We ran r2SCAN+rVV10 on KMgNpCl6 (P-31c, No. 163) and found that its V/N is 29 Å³/atom.
We ran r²SCAN on Zr3Mn2Ag (P4/mmm, No. 123) and found that its V/N is 19 Å³/atom.
When Zr5InPb3 (P63/mcm) is calculated with r²SCAN, the V/N is 23 Å³/atom.
When Sr2PdBr (P21/m, No. 11) is calculated with r2SCAN+rVV10, the V/N is 30 Å³/atom.
When C10H16ClN3O3 (P-1) is calculated with r2SCAN+rVV10, the V/N is 9 Å³/atom.
When AmSF (P4/nmm, No. 129) is calculated with r²SCAN, the V/N is 18 Å³/atom.
We ran r²SCAN on Sc3CoAl3Ge2 (P-62m, No. 189) and found that its V/N is 17 Å³/atom.
When Y3Ni2B2N3 (I4/mmm) is calculated with r²SCAN, the V/N is 12 Å³/atom.
We ran r²SCAN on MnVS3 (P21/m, No. 11) and found that its V/N is 18 Å³/atom.
When Mo2Fe3Ni (P63/mmc, No. 194) is calculated with r²SCAN, the V/N is 13 Å³/atom.
We ran r2SCAN+U on Mn5SnO8 (P1, No. 1) and found that its V/N is 12 Å³/atom.
We ran r2SCAN+U+rVV10 on MnIBr2 (Cm, No. 8) and found that its V/N is 30 Å³/atom.